Computed values

| Crystal | Symmetry | Theory | k²_max (thickness-shear mode) [%] | Largest effective e<sub>31</sub> of a substrate-clamped film [C m⁻²] | Highest figure of merit for piezoelectric energy harvesting [GPa] |
|---|---|---|---|---|---|
| half-Heusler TiNiGe | F-43m | r2SCAN meta-GGA | 0.1 | 0.12 | 0.06 |
| chromium titanium tungsten oxide (CrTiWO<sub>6</sub>) | P4<sub>2</sub>nm | r²SCAN+U and HSE06 | 0.1 | 0.15 | 0.08 |
| Na<sub>3</sub>VO<sub>4</sub>·3H<sub>2</sub>O | R3 | r2SCAN meta-GGA | 9.7 | 0.41 | 2.7 |
| nickel aluminum chromium sulfide (NiAlCr<sub>4</sub>S<sub>8</sub>) | F-43m | r²SCAN and HSE06 | 0.1 | 0.06 | 0.04 |